| Formula | Symmetry | System | Functional | Remark | Result | lab value |
|---|---|---|---|---|---|---|
| GeSiO4 | P-6m2, hexagonal | - | DFT (r2SCAN) | - | volume per atom 18.7 Å³/atom | - |
| dirhodium trisulfide (Rh2S3) | R-3c, rhombohedral | at 3 GPa | HSE06@PBE | - | calculated Eg^dir 1.328 eV | Rh2S3 (orthorhombic, Pbcn) at ambient pressure: band gap 0.8 eV (thermal gap) |
| inverse spinel Zn2SnO4 | Imma | - | HSE06@PBE | - | calculated bandgap energy 2.81 eV | - |
| Sr2Hf7O16 | R-3, rhombohedral | -1.5% biaxial strain in the (0001) plane | MACE-MPA-0 (machine-learned potential) | - | energy relative to the unstrained structure 5.994 meV/atom; average in-plane stress (tensile positive) -5.125 GPa | - |
| Nb2W2Se5Te3 | P3m1, trigonal | - | rev-vdW-DF2 | - | N(E) within ~0.4 eV of EF 0.445 states/eV per atom | - |
| GaAlN2 | R3m | - | HSE06@PBE | - | calculated Eg^dir 3.801 eV | - |
| vanadium(IV) telluride (VTe2) | - | two-dimensional (2D) nanosheet | MACE-MPA-0 (machine-learned potential) | - | average in-plane Young's modulus of the sheet 44.16 N/m | - |
| TiTaC2 | P4/mmm, tetragonal | +2% uniaxial strain along [100] | DFT (r2SCAN) | without LO-TO splitting | highest-frequency Γ mode without LO–TO splitting 627 cm⁻¹ | - |